BaPtSi3(100) (space group I4mm), thickness t = 6.6 Å; DFT-PBEsol; electron work function: 3.71 eV
TiVO4 (space group P-421m), neutral H interstitial, 24-atom cell; DFT-PBEsol; largest displacement of a host atom: 0.269 Å
Nb4As3P (space group C2); DFT-PBEsol; volume: 16.7 Å³ per atom
Pb4S2SeTe (space group R3m), (11-20) surface, 11.0 Å film; BLYP; calculated VBM–CBM gap: 0.85 eV
FeB-type LaSi(001) (space group Pnma), thickness t = 11.9 Å; DFT (LDA); DOS within ~0.2 eV of E_F: 0.929 states/eV per atom
β-WB(001) (space group Cmcm), thickness t = 9.3 Å; PET-MAD-S 1.6 (machine-learned potential); surface energy γ: 3.53 J/m^2
ordered CdSn0.5Ge0.5O3 (space group R3); PBE0@PBE; calculated widest gap in the density of states around E_F: 3.302 eV; calculated energy of the lowest unoccupied state relative to the highest occupied state: 3.302 eV
HfMoN2(11-20) (space group P-6m2), thickness t = 5.9 Å; DFT-PBE; DOS within ~0.2 eV of E_F: 0.578 states/eV per atom
HfWTe8 (space group P422); DFT-PBE; elastic stiffness c33: 80.48 GPa; elastic stiffness c44: 12.17 GPa
ordered NaBr0.5Cl0.5(110) (space group P4/mmm), thickness t = 5.8 Å; PBE+D3(BJ); EA: 1.95 eV
ordered Mg0.25Cd0.25Hg0.25Zn0.25Te (space group I-4); DFT (LDA); calculated VBM–CBM gap: 0.75 eV
Fe2CuNi(110) (space group P4/mmm), thickness t = 7.1 Å; DFT-PBE; DOS within ~0.2 eV of E_F: 0.815 states/eV per atom; DOS spin polarization near E_F: -57.77 %; highest spin moment of any atom: 2.881 Bohr magnetons
ScInAlN3 (space group P3m1), V_N^{×} center (next to 3 Al and 3 In), cell size N_atoms = 24; DFT-PBEsol; calculated widest gap in the density of states around E_F: 0.992 eV; calculated energy of the lowest unoccupied state relative to the highest occupied state: 0.000 eV
greenockite (CdS), Au_Cd center, on 1 of 18 sublattice sites; PBE+D3 (remark: doubtful: the moment doesn't fit the electron count, so bands are partly filled on this k-mesh); total magnetic moment per cell: 0.784 Bohr magnetons; highest spin moment of any atom: 0.203 Bohr magnetons
rhombohedral V2O3(0001), thickness t = 4.8 Å; PET-OMat-S (machine-learned potential); surface energy γ: 1.31 J/m^2
NaInSe2(11-20) (space group R-3m), thickness t = 7.9 Å; DFT-PBEsol; EA: 3.63 eV
NiSi (space group Pmmn), Zn substituting for Ni, 1 in 16; DFT (LDA) (remark: doubtful: it includes the strain energy of another functional's geometry); substitution energy: 2.44 eV
RuNi (space group R-3m); WC; DOS within ~0.2 eV of E_F: 1.353 states/eV per atom; mean carrier speed at the Fermi energy: 3.632 10⁵ m/s
B2 AlCo (space group Pm-3m); EAM (force field); volume: 13.1 Å³ per atom
InGaO3(11-20) (space group R3c), thickness t = 7.9 Å; DFT-PBEsol; surface energy γ: 1.28 J/m^2
rock-salt RbCl(001), thickness t = 10.0 Å; HSE06@PBE; ionization potential (IP): 7.02 eV
ordered Na0.75Li0.25I (space group Pm-3m); DFT-r2SCAN (remark: doubtful: the cell and its end members may not have kept one structure); ΔH_mix relative to NaI (Fm-3m) and LiI (Fm-3m): 13.65 meV atom⁻¹
erniggliite (Tl2As2SnS6), V_S^{×} center, relative to the pure elements, supercell of 33 atoms; DFT-PBE; E_f: 1.14 eV
wolframite-type ScTaO4(001), thickness t = 10.3 Å; DFT-PBEsol (remark: doubtful: it includes the strain energy of another functional's geometry); surface energy γ: 1.42 J/m^2
Sr2ZrSnO6 (space group I4/m); HSEsol; calculated widest gap in the density of states around E_F: 5.797 eV; calculated energy of the lowest unoccupied state relative to the highest occupied state: 5.797 eV
MgPbO2 (space group P4/nmm), (100) surface, 4.0 Å film; DFT-PBEsol; surface energy γ: 0.70 J/m^2
Li4SrSe2Br2 (space group P4/mmm), Cl substituting for Se, 1 in 8; DFT (LDA) (remark: doubtful: it includes the strain energy of another functional's geometry); substitution energy: 0.34 eV
Ni4CuAgTe8 (space group F-43m); LAK; calculated VBM–CBM gap: 0.00 eV
WMoSe4 (space group P-6m2), neutral Mo vacancy, 24-atom cell, from the pure elements; PBE+D3(BJ); E_f: 5.28 eV
CdSbS2Br(010) (space group C2/m), thickness t = 3.9 Å; WC; ionization potential (IP): 6.23 eV
Si5C3 (space group Pm), As_Si center (site 4 of 5), on 1 of 20 sublattice sites; DFT (LDA); substitution energy: 0.85 eV
ordered SnS1.25Se0.75 (space group Cm), Bi_Sn center (next to 4 S and 2 Se), dopant: Bi, 12.5%; DFT-PBEsol; a-axis lattice constant: 12.71 Å; b-axis length: 7.550 Å; lattice constant c: 7.468 Å; average of the 6 shortest interatomic distances from the doping site: 2.764 Å; change in cell volume per atom: 1.665 %